Computed values

According to DFT (LDA), ScInGa2O6 [R3] has a conduction-band effective mass of 0.31 m_e. According to TASK, trigonal ordered In0.75Ga0.25Te [P3m1, #156] (under biaxial strain of -2% in the (0001) plane) has a conduction-band effective mass of 0.44 m_e.